scalar-relativistic MP2 predicts that a neutral Ar atom interacting with a neutral Rh atom in vacuum (lowest electronic state found, relative to the separated-atom limit) (remark: not checked against measurements) has an interaction energy at a separation of 0.7 Å of 507.9 eV, an interaction energy at a separation of 0.8 Å of 301.6 eV, an interaction energy at a separation of 0.9 Å of 180.8 eV, an interaction energy at a separation of 1 Å of 111.5 eV, an interaction energy at a separation of 1.1 Å of 70.51 eV and an interaction energy at a separation of 1.2 Å of 45.34 eV.

CCSD(T)//ωB97X-D3(BJ) gives gaseous RuH2 (name: ruthenium dihydride) (remark: not checked against measurements) a vertical IE of 8.29 eV, an IE_ad (rearranged cation structure) of 7.42 eV, a vertical electron affinity (VEA) of 0.55 eV, an AEA of 1.07 eV and a vertical detachment energy (VDE) of the anion of 1.95 eV.

LAK on r2SCAN geometries predicts that an H atom (of a hydroxyl; nearest O at 0.985 and 1.74 Å; its O has Ga at 1.90 Å (which has 4 O), In at 2.29 Å (5 O)) at interstitial H (charge +1; as a hydroxyl; nearest metals Ga at 2.4 Å, Zn at 2.5 Å, In at 2.7 Å, Ga at 2.8 Å and In at 3.1 Å) in amorphous InGaZnO4 (remark: such values missed their lab check, which had only other elements; a learned potential made the glass) has a nuclear quadrupole coupling constant C_Q of ²H of 0.229 MHz and a η (EFG) of 0.10.

ωB97M-V//r2SCAN+rVV10 gives HfCl4 adsorbed on a full inhibitor layer of (3-aminopropyl)triethoxysilane (bound by APTES + H* → SiC7H18NO2* + C2H6O; 1.4 per nm²), less one molecule per cell, on amorphous SiO₂ with 4.1×10¹⁴ OH/cm² (surface cell area 1.45 nm²) (remark: not checked against measurements; one patch of a glass that a learned potential made; the slab has a lower form) a molecular adsorption energy (negative if bound) of -1.95 eV.

r2SCAN+rVV10 predicts that zinc-doped ZrO₂, antipolar orthorhombic phase (Pbca), 9.38% of cation sites doped, 4.69% of oxygen sites vacant as compensation (zero external stress, random alloy modelled by one Zr₂₉Zn₃O₆₁ SQS) has an average Bader charge per Zn atom of 1.37 e, an average Bader charge per Zr atom of 2.68 e and an average Bader charge per O atom of -1.34 e.

LAK on r2SCAN geometries predicts that an O atom (bonded to 3 Ga; 3.93 Å from the defect) at interstitial H (charge -1; as a hydroxyl; nearest metals Ga at 2.3 Å, Zn at 2.8 Å, Ga at 3.0 Å, Ga at 3.1 Å and Ga at 3.1 Å) in amorphous Ga-Zn oxide (Ga:Zn = 5:1) (remark: such values missed their lab check; a learned potential made the glass; metals trap two of the electrons, and in HSE06 such forms are almost never as stable as charge +1) has a ¹⁷O quadrupole coupling constant (C_Q) of 5.04 MHz.

r2SCAN+rVV10 predicts that a top Ti atom (originally bonded to 5 O) carrying 4 HCOO (the surface has 4 H on its O atoms) on bare anatase TiO₂(101) (1.55 nm² supercell) has a net Bader charge on the Ti atom of 2.32 e, a total Bader charge of the ligands of -2.72 e, a distance the Ti atom is displaced outwards of 2.64 Å, a shortest Ti–surface bond length of 1.66 Å and a residual coordination number of the Ti atom to the surface of 1.

rev-vdW-DF2 on r2SCAN+rVV10 geometries predicts that the reaction Si-O + NH3 → Si-NH2 + H-O of one molecule with one Si-O bond in porous OSG (SiCOH) with CH3/Si = 2/3 (Si₂₇C₁₈O₄₅H₅₄ cell) (minimum over the sampled bonds of this type) (remark: barely checked against measurements; the glass is a bond-switching model; probably about 0.2 eV too low, to judge by coupled cluster on molecules) has a transition state energy E_TS (referenced to the free gas and pristine glass) of 0.87 eV.

r2SCAN predicts that Bi_i in amorphous Ti₄₂C₁₇N₄₁ (relaxed from the largest voids, site-averaged) (remark: a learned potential made the glass) has an electrons lost by Bi at its resting site (Bader analysis) of 0.45 e, a QTAIM atomic volume of Bi at the equilibrium position of 25.1 Å3, a local moment on the Bi atom at its resting site of 0.0 μB and a minimum interatomic distance to Bi at its resting site of 2.31 Å.

one-shot HSE06 on r2SCAN+rVV10 orbitals and geometries gives an unsupported (101) nanosheet comprising 8 cationic layers of orthorhombic Pca21-Hf₀.₅Zr₀.₅O₂ (polarization along the c axis, alternating Hf/Zr layers, coverage of 1 H₂O per 37 Å² on each surface) (remark: not checked against measurements; it may have no barrier to the lower form; sensitive to the arrangement of H; only metastable; the k-mesh can miss a band edge) an ionization potential (IP) on the positive-polarization side of 6.02 eV, an IP on the negative side of the polarization of 7.92 eV, an electron affinity E_vac − E_C on the side with positive bound polarization charge of 1.41 eV, an electron affinity χ of the negatively poled surface of 3.31 eV and a theoretical E_gap (counting any surface states) of 4.60 eV.

r2SCAN + defect scattering theory predicts that V vacancy in VSi2 (space group P6222) (remark: not checked against measurements; only the initial slope, as a whole at.% may add far less) has a direction-averaged residual resistivity per atomic percent in the dilute limit of 70.1 μΩ cm per at.%, a specific residual resistivity along the a axis (dilute limit) of 89.8 μΩ cm per at.% and a residual resistivity increase per at.% of defects along [001], dilute limit of 30.6 μΩ cm per at.%.

transition-state theory on optB88-vdW//r2SCAN+rVV10 predicts that the reaction [CHO2]* + Mo(CO)6 → [CHO2]Mo(CO)5* + CO at a full inhibitor layer of HCOOH (bound by HCOOH + NH2* → CHO2* + NH3; 4.3 per nm²), less one molecule per cell, on a-Si₃N₄ with 4.3 NH₂/nm² and 4.3 NH/nm² (10 Pa gas pressure, 1.16 nm² cell) (remark: not checked against measurements; its edge-sharing tetrahedra may be unusually reactive; one patch of a glass that a learned potential made; the slab has a lower form; with estimated vibrations) has an activation energy for reaction out of the adsorbed state from the Arrhenius equation at 250 °C of 1.22 eV, a base-10 logarithm of the unimolecular rate constant from the adsorbed state in s⁻¹ at 250 °C of 1.5, a log10 k_r (reverse reaction, k_r in s⁻¹) at 250 °C of 7.1, an Arrhenius activation energy for product desorption into the gas phase at 250 °C of 0.21 eV, a log10 of the first-order rate constant for desorption of the gaseous product in s⁻¹ at 250 °C of 12.4 and a log10 of the reaction probability per impingement at T = 250 °C of -8.6.

LC-ωPBE-D3(BJ)/SMD//B3LYP-D4 with no outer waters gives the aqueous conversion of [Zr(C2H4NO2)(OH)3(H2O)] (distorted octahedral, singlet, ligand bound by 1 amine N and 1 carboxyl O) to [Zr(C2H5NO2)(OH)4(H2O)] (octahedral, singlet, ligand bound by 1 carboxyl O, protonated at amine N) (balanced by liquid water; ligand, in any protonation state: glycinate) (remark: not checked against measurements) a ΔG°(25 °C) of 23.7 kJ mol⁻¹.

PBEsol ΔSCF on r2SCAN+rVV10 geometries predicts that a surface Ru atom (bonded to 6 Al and 4 Ru, and to Si of the adsorbate; 0.1 Å above the adsorbate-free surface's top heavy atom; one of 2 alike) beside reacted SiCl2 (split into ClSi (on Al and Ru) and Cl (on Al and Ru)) on bare RuAl(110) (coverage 1.00 per nm²) (remark: its lab check passed, but had no case like this; other products may be lower) has a Ru 3d5/2 BE shift from the substrate signal of 0.13 eV.

r2SCAN+rVV10//rev-vdW-DF2 predicts that the dissociation of adsorbed CHOH into adsorbed HCO and H on Ni/Si-terminated NiSi(010) (b < a < c setting) (remark: the same calculation in rev-vdW-DF2 missed its lab check) has an activation barrier relative to the adsorbed reactant of 0.64 eV.

PBEsol ΔSCF on HSE06 geometries gives a Si atom (bonded to 4 O at 1.60 to 1.63 Å; 6.2 Å into the amorphous SiO2 from the interface) in a stack of amorphous Y2O3 on amorphous SiO2 (remark: atoms' shifts narrowly missed their lab check; one small model of the interface; the frozen core made Si's shifts 12% too large in test molecules) a Si 2p binding energy shift relative to the average inside the amorphous SiO₂ of 0.00 eV, an initial-state Si 2p CLS (vs. a-SiO₂ interior average) of -0.04 eV and a final-state screening component of the Si 2p XPS shift from the mean line in the bulk-like region of the amorphous SiO₂ of 0.04 eV.